{"formula": "ScOI", "sg": "Pmmn", "xc": "r2SCAN+rVV10", "formation energy [eV/atom]": -2.8}